DFT (r2SCAN) gives SnAlMg4 (P4/mmm, #123) a cell volume per atom of 24.9 Å³ per atom.

rVV10 gives C3BrN (P21/m, #11) a cell volume per atom of 18.3 Å³ per atom.